First-principles data

* clean W(110) surface, reaction Hf(NMe2)4 → Hf(NMe2)3* + NMe2* (Hf(NMe2)4 = tetrakis(dimethylamido)hafnium) at a full inhibitor layer of 1-octanethiol (bound by OctSH → C8H17S* + ½ H2; 6.1 per nm²), less one molecule per cell,, 1.48 nm² supercell, gas pressure 10 Pa: transition-state theory on optB88-vdW//r2SCAN+rVV10 (remark: not checked against measurements; from a constrained structure, not a true saddle; the final products' energy is unknown; the inhibitors move aside, over an unknown barrier; with estimated vibrations) common logarithm of the net per-site reaction rate in s⁻¹ at 150 °C, competition from other reactions ignored -88.6, common logarithm of the net per-site reaction rate in s⁻¹ at 250 °C, competition from other reactions ignored -73.0, common logarithm of the net per-site reaction rate in s⁻¹ at 350 °C, competition from other reactions ignored -62.4
* clean Ru(0001) surface, reaction Ru(tmm)(CO)3 → C7H5O3Ru* + H* (by C-H scission; Ru(tmm)(CO)3 = tricarbonyl(trimethylenemethane)ruthenium) at a full inhibitor layer of CF3C2H4SH (bound by CF3C2H4SH → C3H4SF3* + ½ H2; 5.7 per nm²), 1.57 nm² supercell, gas pressure 10 Pa: transition-state theory on r2SCAN+rVV10 (remark: not checked against measurements; a surface atom is drawn up, over an unknown barrier; from a constrained structure, not a true saddle; the final products' energy is unknown; with estimated vibrations) common logarithm of the net per-site reaction rate in s⁻¹ at 150 °C, competition from other reactions ignored -84.3, common logarithm of the net per-site reaction rate in s⁻¹ at 250 °C, competition from other reactions ignored -68.4, common logarithm of the net per-site reaction rate in s⁻¹ at 350 °C, competition from other reactions ignored -57.6